Calculated properties

- m-ZrO<sub>2</sub>(-111) fluorinated to 18.0 F per nm², reaction Zr* + 4 F* + 2 NH3(g) → Zr vacancy + ZrF2(NH2)2(g) + 2 HF(g) at a top Zr atom (originally bonded to 6 F; already out on the surface, 6.4 Å from its lattice site), in a rebuilt form of the surface, 1.33 nm² cell: ωB97M-V//r2SCAN+rVV10 (remark: r2SCAN+rVV10 missed its lab check on which materials etch; the surface has many rebuilt forms, and lower ones may exist; the surface is metastable, as it has a lower form) overall reaction energy per atom removed 5.00 eV
- aqueous oxidation of the Si-C bond in Si(OH)<sub>2</sub>F-CH<sub>2</sub>SiH<sub>3</sub>, a cluster model of SiC or SiCO, by H<sub>2</sub>SO<sub>5</sub>, 3 further explicit waters, etchant at 1 mol/L, its parts already together, multistep oxidation: LC-ωPBE-D3(BJ)/SMD//B3LYP-D4 (remark: this method missed its lab check) Gibbs energy barrier at 25 °C (largest rise from the reactants or any minimum reached first) 158.1 kJ/mol, log10 of the Eyring rate per bond in s⁻¹ (25 °C, 1 mol/L of preassociated etchant) -14.9
- Ge(100)-(2×1), with one Br on each dimer atom, etch step (*Ge)2(*GeBr)GeBr + H2O(g) + H2O(g) → (*Ge)2(*GeBr)Ge(OH) + HBr(g) + H2O(g) (H2O replacing Br, with a second H2O as the proton's relay), 1.28 nm² cell: r2SCAN+rVV10 (remark: this method missed its lab check on barriers; the saddle may be that of another motion) activation barrier (from the adsorbed state) 1.07 eV, transition-state energy (relative to the separated reactants) 0.06 eV, reverse barrier (from the adsorbed products) 0.16 eV, overall barrier (largest rise from any state to a later one, desorption included) 1.72 eV
- initially bare α-MoO3(010), after adsorbing 5.4 HBr per nm², 1.29 nm² cell: r2SCAN+rVV10 (remark: a rebuilt layer, which a real surface needn't reach; from a provisional projection; the slab may be too thin) mean H-O ICOHP (added H bonded to 1 O) -8.76 eV, mean H-O bond order ICOBI (added H bonded to 1 O) 0.67
- the product complex of the gas-phase protolysis PtF6 + N2H4 → Pt(NH2NH)F5 + HF, triplet: ωB97X-D3(BJ) entropy at 298 K and 1 bar relative to the separated reactants -117.6 J/(mol K), total Hirshfeld charge on the first reactant's atoms -0.49 e, net spin population on the first reactant's atoms 1.03
- GaInO<sub>4</sub>Zn in R3m, substitutional potassium on the indium site, ordered model, charge -2, no free-carrier scattering, 1e20 defects/cm³, averaged over directions: HSE06 (partly with r2SCAN force constants) + T-matrix and Boltzmann transport (remark: the same calculation in r2SCAN missed its lab check on dopants that give free carriers; the defect's scattering is probably a little low; the real, disordered material conducts heat much less well) lattice thermal conductivity at 200 K 34.7 W/(m K), lattice thermal conductivity at 400 K 15.5 W/(m K), lattice thermal conductivity at 600 K 10.0 W/(m K)
- Y-doped (10-12)[1-210] symmetric tilt GB in hcp Ru, substituting for Ru 3.4 Å from the boundary plane, one solute atom per 0.69 nm²: r2SCAN (remark: this method missed its lab check) segregation energy from a substitutional site in bulk Ru (negative if bound) -1.01 eV
- reaction Cu(hfac)2* + H* → Cu(hfac)* + Hhfac* on Cu(111), Hhfac: hexafluoroacetylacetone (enol), hfac: hexafluoroacetylacetonate: harmonic transition-state theory on optB88-vdW//rev-vdW-DF2 (remark: the same calculation in rev-vdW-DF2 missed its lab check on barriers; a lower path, on which other bonds change too, may exist; a lower minimum lies just before the saddle; only an estimate, as no saddle converged) log10 of the forward rate constant in s⁻¹ (200 °C, per site at unit coverages) 2.0, log10 of the forward rate constant in s⁻¹ (300 °C, per site at unit coverages) 4.0, log10 of the forward rate constant in s⁻¹ (400 °C, per site at unit coverages) 5.4
- h-BN in P6<sub>3</sub>/mmc, nitrogen-site vacancy neighboring substitutional carbon on the boron site, at the measured lattice, charge +1, spin 1/2, about C2v symmetry, nucleus: B with 3 N at 1.42 to 1.44 Å, 4.59 Å from the atom with the most spin: DD-PBE0 on HSE06 geometries isotropic ¹¹B hyperfine coupling a 7.79 MHz, axial ¹¹B hyperfine coupling b (A∥ = a + 2b) 0.96 MHz, quadrupole coupling eQVzz/h of ¹¹B 3.92 MHz, net spin on the atom (in its Voronoi cell) 0.001 electrons
- wurtzite AlN in P63mc, Sc on Al's site next to a vacancy of Al, charge -1, spin 1, about Cs symmetry, nucleus: Al with 4 N at 1.87 to 1.89 Å, 1.87 Å from the atom with the most spin, mean of 2 alike: r2SCAN on HSE06 geometries (remark: the isotropic part lacks core polarization) isotropic ²⁷Al hyperfine coupling a -14.7 MHz, axial ²⁷Al hyperfine coupling b (A∥ = a + 2b) 0.39 MHz
- Si<sub>3</sub>N<sub>4</sub>/Si(001) interface, N vacancy with added H (charge 0; 0.3 Å into the amorphous Si3N4 from the interface; nearest its centre are H at 0.0 Å, Si at 1.5 Å and Si at 2.4 Å) in a stack: PBEsol on HSE06 geometries (remark: atoms' shifts narrowly missed their lab check; one small model of the interface; atoms move off their sites) initial-state Si 2p binding-energy shift caused by the defect (one atom 3.5 Å from the defect's centre) 0.05 eV, initial-state Si 2p binding-energy shift caused by the defect (one atom 3.6 Å from the defect's centre) 0.01 eV, initial-state N 1s binding-energy shift caused by the defect (one atom 3.6 Å from the defect's centre) 0.18 eV
- H interstitial near the interface of SiO<sub>2</sub> and Si<sub>0.5</sub>Ge<sub>0.5</sub>(001) strained to Si, 8.6 Å into the Si0.5Ge0.5 from interface 1, bonded to 1 Ge + 1 Si at charge +1, bonded to 1 Si at charge -1: r2SCAN (remark: one site in one model; includes a wider rearrangement of the stack; the same calculation in HSE06 missed its lab check) transition level above valence band of Si0.5Ge0.5 (+1/-1) 0.06 eV
- zircon-type O<sub>4</sub>SiZr, substitutional phosphorus on the silicon site neighboring substitutional fluorine on the oxygen site, charge -1, spin 1/2, about C1 symmetry, nucleus: O with 1 Si at 1.62 Å and 2 Zr at 2.12 to 2.33 Å, 2.33 Å from the atom with the most spin: r2SCAN on HSE06 geometries (remark: this charge is never the stable one; in a test radical the isotropic part was over 25% off the all-electron value) isotropic ¹⁷O hyperfine coupling a -8.47 MHz, axial ¹⁷O hyperfine coupling b (A∥ = a + 2b) -0.85 MHz
- ABC-type thermal ALD process for NiAl on Al/Ni-terminated NiAl(110) (A = NiCp(NO), B = Al(CH<sub>3</sub>)<sub>3</sub>, C = H<sub>2</sub>), doses: 10 Pa for 2 s then 100 Pa for 10 s then 100 Pa for 10 s, with 5 s purges: a mean-field microkinetic model on RPBE//rev-vdW-DF2 (worse than guessing on published processes) (remark: this model missed its lab check; the model has no sink for the precursor's carbon, so any that stays limits growth; saturation is unsure, as dense layers rebuild the surface; no growth of NiAl, with solid Al2O3 favoured; that may be false, as this functional puts deposition too far uphill) net Al growth per cycle (200 °C) 0.00 atoms/nm², net Ni growth per cycle (200 °C) 0.00 atoms/nm²
- amorphous Al<sub>2</sub>O<sub>3</sub> bearing 7.2 fluorine atoms per square nanometer, surface Al atom (bonded to 4 O and F, and to F of the adsorbate; 3.2 Å below the adsorbate-free surface's top heavy atom) beside reacted F2 (split into 2 × F (on Al)), coverage 0.90 per nm²: r2SCAN on r2SCAN+rVV10 geometries (remark: one small patch, and a learned potential made the glass; the surface is metastable, as it has a lower form; other products may be lower) Bader charge of Al (ground state) 2.53 e, Bader charge of Al (with the core hole, counting its charge) 3.02 e
- gaseous SnCl4(OMe2), name: tetrachloro(dimethyl ether)tin: binary-encounter-Bethe (BEB) theory on Hartree-Fock orbitals with an ωB97M-V threshold (remark: this method missed its lab check) peak total electron-impact ionization cross section 21.9 Å²
- H adatom on Al/Ir-terminated IrAl(110) at an initial Ir adatom coverage of 15.6 nm⁻², 1.02 nm² cell: rev-vdW-DF2 shortest bond from adsorbate H to surface Ir 1.74 Å
- added bromine atom in amorphous Ta<sub>36</sub>Si<sub>14</sub>N<sub>50</sub>, in one cell, at the highest saddle of the easiest endless path, with nearby atoms Si 2.23, Si 2.27, Ta 2.72, Ta 2.88, Ta 3.35, Ta 3.38, Ta 3.40 Å away, without zero-point energy: PBEsol on rescaled r2SCAN geometries (remark: not checked against measurements; one hop may have a higher saddle; an unconverged hop may be higher; for H in metallic glasses such barriers are mostly above the measured ones; a learned potential made the glass) activation energy of permeation (per atom, from Br2 gas) 2.97 eV
- pristine W(110), band of the skeletal bend at N bonded to two C and two W (mixed with the antisymmetric W-N stretch of N bonded to two C and two W; the 2nd highest in wavenumber of 3 such; one mode per cell) at the reacting site after the step SiMe3(NMe2) → SiMe3* + NMe2*, 1.1 nm² cell: rev-vdW-DF2 (remark: such values missed their lab check in r2SCAN+rVV10; the product may have lower forms) harmonic wavenumber 382 cm-1
- Si<sub>2</sub>W, step edge parallel to [3-31] between (110) terraces, C11b structure, unreconstructed, one layer high: LDA on rescaled PBEsol geometries (remark: not checked against measurements; fitted to a few narrow terraces) step-step repulsion coefficient A (in an energy per length of A/w² for terraces of width w) 476 meV Å
- (010) 180° domain wall in orthorhombic Pca21 Zr<sub>0.929</sub>Ce<sub>0.071</sub>O<sub>2</sub>, with the tetragonal pattern reversed and the polar layers in register, which is locally Pbca, one random arrangement of 168 sites: r2SCAN on r2SCAN+rVV10 geometries (remark: not checked against measurements) wall energy -13 mJ/m²
- F_Se defect in freestanding single-layer 2H-WSe<sub>2</sub> at +2% biaxial strain: r2SCAN+rVV10 + SOC (remark: such values missed their lab check) transition level above valence band (+1/0) 0.41 eV, transition level below conduction band (+1/0) 0.76 eV, transition level relative to the vacuum level (+1/0) -4.76 eV, transition level above valence band (0/-1) 1.53 eV, transition level below conduction band (0/-1) -0.37 eV, transition level relative to the vacuum level (0/-1) -3.64 eV
- Si(111)-2×2 with adatoms plus rest atoms, clean, surface Si atom (bonded to 3 Si, and to S of the adsorbate; 0.2 Å above the adsorbate-free surface's top heavy atom) beside reacted EtSH (split into C2H5S (on Si) and H (on Si)), coverage 0.65 per nm²: r2SCAN ΔSCF on r2SCAN+rVV10 geometries (remark: its lab check passed, but had no case like this; the real surface's full reconstruction is left out; other products may be lower) core-level Si 2p3/2 binding energy (from the vacuum level of the adsorbate-free surface, calibrated to one measured line) 104.74 eV, core-level Si 2p3/2 binding-energy shift (relative to the substrate's own line) 0.66 eV, initial-state part of the Si 2p3/2 shift (relative to the substrate's own line) 0.67 eV, final-state (screening) part of the Si 2p3/2 shift (relative to the substrate's own line) -0.01 eV
- a shorted capacitor of tetragonal (P42/nmc) HfO2 (100) between Ru(0001) electrodes, 8 cation planes thick, clamped to the polar phase's lattice, pseudocubic indices, fourfold axis in the plane along the polar phase's long axis, hcp Ru strained to fit the film, abrupt single-domain model: RPBE on r2SCAN+rVV10 geometries (remark: not checked against measurements; the electrode is strained by up to 6.4%; the film's middle turned polar) out-of-plane electric field in the film (magnitude) 2.2 MV/cm